{"compound": "subsurface interstitial P under the Si/Ti-terminated Ti5Si3(0001) surface", "system": "2.1 P atoms/nm², most stable site up to 2.15 Å deep", "method": "RPBE on rescaled rev-vdW-DF2 geometries", "remark": "the same calculation in rev-vdW-DF2 missed its lab check on pure metals", "absorption energy (P taken from gaseous PH3 minus 3/2 H2, negative if exothermic) [eV]": -1.99, "energy relative to P on the surface [eV]": -0.36}